Calculated properties

Task: estimate the r2SCAN+rVV10 result for the etch step *InF2 + *O + HF(g) + H2O(g) → *InF2-F + *O-H + H2O(g) (HF splitting its H-F bond over InF2 and O, with H2O as the proton's relay) on fluorinated cubic bixbyite In$_2$O$_3$(111) (bridging F: 3.4 nm⁻²) (1.78 nm² surface cell) (remark: not checked against measurements).
Answer: total binding energy of the two coadsorbed reactants relative to the free molecules and surface (negative if bound) -1.76 eV, ΣE(isolated products) − ΣE(isolated reactants) -1.12 eV, reaction energy ΔE$_r$ (free reactants to adsorbed products, desorption excluded) -1.75 eV and energy required to desorb the volatile reaction product 0.63 eV